Formula	Case	Functional	Remark	Initial-state O 1s binding energy relative to the average for oxygen in the defect-free film [eV]	Initial-state O 1s core-level binding energy shift relative to the same atom in the defect-free structure [eV]
InGaZnO4 in the amorphous state	O atom (neighbours Ga at 1.85 Å (which has 4 O), Ga at 1.89 Å (4 O), In at 2.15 Å (6 O); 2.51 Å from the defect) at an O vacancy (charge +2; the missing O was bonded to 2 Ga and 1 Zn; nearest metals Zn at 1.6 Å, Ga at 2.3 Å, Ga at 2.3 Å, Ga at 2.6 Å and Ga at 3.2 Å)	r²SCAN	not checked against measurements; a learned potential made the glass; without the cell's charged background, about 0.2 eV higher per unit of positive charge; with the core hole its sign may differ	0.51	0.55